Computed values

Q: What does r2SCAN and r2SCAN+rVV10 give for ordered Mg0.5Cd0.5Se0.5S0.5 (P3m1) (remark: signs depend on the cell's orientation)?
A: The ions' part of the Pockels coefficient (r22) is 0.63 pm/V, the ions' part of the Pockels coefficient (r33) is -0.50 pm/V, the ions' part of the Pockels coefficient (r13) is -0.36 pm/V and the ions' part of the Pockels coefficient (r51) is -0.23 pm/V.

Q: What does r2SCAN give for corundum-type Tm2S3 (temp. 300 K)?
A: The median free path (heat carriers) is 120 nm, the median speed (heat carriers) is 2.2 km/s and the median lifetime (heat carriers) is 41 ps.

Task: estimate the r2SCAN result for Au3Lu3Sb4 (I-43d) (temp. 300 K).
Answer: frequency below which heat is carried (50%) 24 cm-1 and frequency below which heat is carried (90%) 72 cm-1

Q: What does r2SCAN + spin-orbit coupling give for negative charge carriers (e⁻) in SrBa2O3 (P-3m1)?
A: The Seebeck coefficient at 300 K (doping 1e+18 per cm³) is -520 μV/K, the Seebeck coefficient at 300 K (doping 1e+19 per cm³) is -323 μV/K, the Seebeck coefficient at 300 K (doping 1e+20 per cm³) is -143 μV/K and the Seebeck coefficient at 300 K (doping 1e+21 per cm³) is -37 μV/K.

Task: estimate the r2SCAN result for ZnGdAsO (P4/nmm) (temp. 600 K).
Answer: frequency below which heat is carried in 100 nm grains (50%) 74 cm-1 and frequency below which heat is carried in 100 nm grains (90%) 397 cm-1

Task: estimate the r2SCAN result for YbPdAl2 (Cmcm).
Answer: nearest neighbours (Pd–Al) 2.56 Å and nearest neighbours (Yb–Pd) 2.81 Å

Task: estimate the r2SCAN result for chalcopyrite-type CuPN2.
Answer: vibrational free energy (50 K) 92 meV/atom, vibrational free energy (100 K) 90 meV/atom, vibrational free energy (200 K) 83 meV/atom, vibrational free energy (298 K) 69 meV/atom, vibrational free energy (600 K) -3 meV/atom and vibrational free energy (1000 K) -150 meV/atom

Task: estimate the r2SCAN result for K2B2S7 (C2/c).
Answer: rms displacement along one axis at 298 K (K) 0.170 Å, rms displacement along one axis at 298 K (B) 0.128 Å and rms displacement along one axis at 298 K (S) 0.139 Å